Compound; Theory; Remark; E_elec(products) − E_elec(reactants) [eV]; Free energy of reaction, ΔGr, at 200 °C and a partial pressure of 1 bar for each gas [eV]; Free energy of reaction, ΔGr, at 300 °C and a partial pressure of 1 bar for each gas [eV]; Free energy of reaction, ΔGr, at 400 °C and a partial pressure of 1 bar for each gas [eV]
reaction MoO2I2(g) + 4 BH3(g) → Mo(s) + 2 BH2OH(g) + 2 BH2I(g) + H2(g); optB88-vdW//rev-vdW-DF2; this method missed its lab check, putting depositions too far uphill; -3.38; -3.15; -3.15; -3.14